{"formula": "GeCuPF", "sg": "P4/mmm, No. 123", "xc": "SCAN", "mean density of states in a window of roughly ±0.2 eV centred on EF [states/eV per atom]": 0.148}
{"formula": "ordered Sc0.8Al0.2N", "sg": "R-3m, No. 166", "case": "+2.4% [0001] uniaxial strain", "xc": "DFT-PBEsol", "average lateral strain [%]": -0.386}
{"formula": "Sr2PtSO6", "sg": "C2/m, No. 12", "xc": "DFT-PBEsol", "electron effective mass [m0]": 0.79}
{"formula": "Hf2Ti2C3N", "sg": "R3m, No. 160", "case": "+0.8% [1-100] uniaxial strain", "xc": "PET-OMAD-S (machine-learned potential)", "cell volume per atom [Å^3/atom]": 11}
{"formula": "Ti4Ta3VC8", "sg": "C2/m, No. 12", "case": "-2.4% [001] uniaxial strain", "xc": "DFT (r2SCAN)", "remark": "doubtful: the average over energy may be far from the value at the Fermi level itself, and can even change the other way", "mean density of states in a window of roughly ±0.4 eV centred on EF [states/eV per atom]": 0.322}
{"formula": "Co2CuAl3", "sg": "C2/m, No. 12", "xc": "DFT (r2SCAN)", "remark": "doubtful: it includes the strain energy of another functional's geometry", "heat of formation [eV atom⁻¹]": -0.2}
{"formula": "TaTiSi2", "sg": "Pmmm", "case": "on the lattice of ZrTiSi2", "xc": "PET-OMat-S (machine-learned potential)", "minimum optical phonon frequency ω_min at the Γ point (imaginary modes negative) [cm-1]": -40.18}
{"formula": "Ni3NCl3", "sg": "Pm-3m, No. 221", "xc": "PET-OMat-S (machine-learned potential)", "bulk elastic modulus [GPa]": 98}
{"formula": "HfV3Si3Ge", "sg": "Pm, No. 6", "xc": "PET-OMat-S (machine-learned potential)", "bulk elastic modulus [GPa]": 157}
{"formula": "CuRuRhNi", "sg": "F-43m, No. 216", "xc": "PET-OMat-S (machine-learned potential)", "remark": "without LO-TO splitting", "highest Γ-point phonon frequency [cm-1]": 215}
{"formula": "SrSc2ZrO6", "sg": "Pmc2_1, No. 26", "xc": "MACE-MPA-0 (machine-learned potential)", "heat of formation [eV atom⁻¹]": -3.5}
{"formula": "MoN", "sg": "I4/mmm, No. 139", "xc": "DFT (LDA)", "computed band-gap energy [eV]": 0.0, "experimental value": "MoN (hexagonal, ordered, P63mc): band gap 0 eV (a metal, no gap)"}
{"formula": "Ag3AuI4", "sg": "P3m1, No. 156", "case": "(0001)-plane biaxial strain: -1%", "xc": "PBE+D3(BJ)", "cell volume per atom [Å^3/atom]": 30}
{"formula": "SeO2", "sg": "Pmc2_1, No. 26", "case": "(001)-plane biaxial strain: +2%", "xc": "HSE06@PBE", "remark": "doubtful: the step to a band edge, which was taken from another method's bands, may not hold here", "computed direct band gap [eV]": 5.029}
{"formula": "Mg2PCl", "sg": "R3m, No. 160", "case": "(0001)-plane biaxial strain: +1.2%", "xc": "DFT-PBE", "remark": "without LO-TO splitting", "highest Γ-point phonon frequency [cm-1]": 388}
{"formula": "NaLiFe2P2", "sg": "P4mm, No. 99", "case": "(001)-plane biaxial strain: -0.5%", "xc": "SCAN", "mean density of states in a window of roughly ±0.2 eV centred on EF [states/eV per atom]": 0.408}
{"formula": "Sn5Si7", "sg": "Cm, No. 8", "xc": "DFT-PBEsol", "heat of formation [eV atom⁻¹]": 0.1}
{"formula": "Ga4TeSe2S", "sg": "P3m1, No. 156", "case": "[11-20] axis strained by +1%, remaining dimensions unchanged", "xc": "PBE+D3(BJ)", "mean NN distance [Å]": 2.474, "shortest Ga–neighbor distance in the first coordination shell [Å]": 2.420, "first-shell Ga bond distance (max.) [Å]": 2.616}
{"formula": "Cs2PbSnBr6", "sg": "P4/mmm, No. 123", "xc": "PBE0", "computed band-gap energy [eV]": 2.5}
{"formula": "PdCd3", "sg": "Pm-3m", "case": "+3% uniaxial strain along [001], other dimensions held", "xc": "DFT-PBEsol", "mean density of states in a window of roughly ±0.2 eV centred on EF [states/eV per atom]": 0.312, "mean carrier speed at the Fermi energy [10⁵ m/s]": 11.68, "E(ε) − E(0) [meV atom⁻¹]": 5.526, "uniaxial normal stress (compression negative) [GPa]": 3.226}
{"formula": "CSi5N8", "sg": "I-4, No. 82", "xc": "HSE06@PBE", "computed band-gap energy [eV]": 3.7}
{"formula": "rutile TiO2", "sg": "P42/mnm", "case": "+0.5% biaxial strain in the (001) plane", "xc": "hybrid DFT (HSE06)", "computed band-gap energy [eV]": 3.4, "experimental value": "unstrained TiO2 (rutile, P42/mnm): band gap 3.0 eV"}
{"formula": "FePtPdNi", "sg": "Pmmm", "case": "+1% uniaxial strain along [010]", "xc": "DFT-PBEsol", "first-shell Pt bond distance (max.) [Å]": 2.699, "average lateral strain [%]": -0.364}
{"formula": "SnO2", "sg": "P6_222, No. 180", "xc": "HSE06@PBE", "computed band-gap energy [eV]": 3.7, "experimental value": "SnO2 (rutile, P42/mnm): band gap 3.7 eV"}